Calculated properties

Within r2SCAN on PBEsol geometries, W₆₀N₁₅O₂₅ in the amorphous state (from a melt-quench simulation) (remark: its elements have begun to separate, so it may depend on the cell's size; a learned potential made the glass) is found to have a N(EF) of 0.39 states/(eV atom).